First-principles data

CrFeCoSi (F-43m), (110) surface, 4.0 Å film | revPBE | D(E) averaged from about 0.2 eV below to about 0.2 eV above E_F 1.029 states/eV per atom | electron spin polarization in an energy window around E_F -8.59 % | maximum local spin moment 2.736 μ_B
(100)-oriented orthorhombic ordered PdGe₀.₅Si₀.₅ surface (Pmn2₁), 3.5 Å thick layer | revPBE | D(E) averaged from about 0.2 eV below to about 0.2 eV above E_F 0.424 states/eV per atom
(100)-oriented orthorhombic silver tin telluride Ag₂SnTe₃ surface (Imm2), 6.8 Å thick layer | GGA-PBEsol | D(E) averaged from about 0.2 eV below to about 0.2 eV above E_F 0.340 states/eV per atom
(101)-oriented tetragonal copper oxide CuO surface (P4₂/mmc), 10.1 Å thick layer | GGA-PBE | D(E) averaged from about 0.2 eV below to about 0.2 eV above E_F 0.594 states/eV per atom
(010)-oriented monoclinic ordered NiGe₀.₅Si₀.₅ surface (P2₁/m), 8.5 Å thick layer | r²SCAN | D(E) averaged from about 0.2 eV below to about 0.2 eV above E_F 0.384 states/eV per atom
(111)-oriented cubic Fe surface (Fm3̄m), 5.9 Å thick layer | GGA-PBE (remark: doubtful) | D(E) averaged from about 0.2 eV below to about 0.2 eV above E_F 1.644 states/eV per atom
(010)-oriented orthorhombic hafnium titanium niobium nitride Hf₂Ti₂NbN₅ surface (Imm2), 4.4 Å thick layer | GGA-PBEsol | D(E) averaged from about 0.2 eV below to about 0.2 eV above E_F 0.543 states/eV per atom
NbS2 (P63/mmc), sheet, 2 layers | LDA (VWN) | D(E) averaged from about 0.2 eV below to about 0.2 eV above E_F 0.825 states/eV per atom
(110)-oriented tetragonal LaC₂ surface (I4/mmm), 11.0 Å thick layer | r²SCAN | D(E) averaged from about 0.2 eV below to about 0.2 eV above E_F 0.348 states/eV per atom
CoFe (C2/m), (100) surface, 16.9 Å film | GGA-PBE | D(E) averaged from about 0.2 eV below to about 0.2 eV above E_F 0.884 states/eV per atom | electron spin polarization in an energy window around E_F -66.67 % | maximum local spin moment 2.906 μ_B
(110)-oriented tetragonal intermetallic MnFePdNi surface (P4mm), 7.6 Å thick layer | PW91 | D(E) averaged from about 0.2 eV below to about 0.2 eV above E_F 0.727 states/eV per atom | electron spin polarization in an energy window around E_F -48.27 % | maximum local spin moment 4.232 μ_B
(010)-oriented orthorhombic palladium nickel germanide PdNiGe surface (Amm2), 5.5 Å thick layer | GGA-PBE | D(E) averaged from about 0.2 eV below to about 0.2 eV above E_F 0.457 states/eV per atom
(111)-oriented fcc Ni surface, 8.0 Å thick layer | GGA-PBEsol | D(E) averaged from about 0.2 eV below to about 0.2 eV above E_F 1.777 states/eV per atom | electron spin polarization in an energy window around E_F -81.09 % | maximum local spin moment 0.655 μ_B
intermetallic PdZnAl, thin film exposing the (110) face, ~8 Å thick, outermost Zn replaced by Hg | GGA-PBEsol | D(E) averaged from about 0.2 eV below to about 0.2 eV above E_F 0.456 states/eV per atom
trigonal RhAsI (P3m1), 2D form, N = 3 layers | PBE+D3(BJ) | D(E) averaged from about 0.2 eV below to about 0.2 eV above E_F 0.555 states/eV per atom
ZrTi (P-3m1) | GGA-PBE | D(E) averaged from about 0.2 eV below to about 0.2 eV above E_F 1.029 states/eV per atom | mean magnitude of the group velocity on the Fermi surface 2.522 10⁵ m/s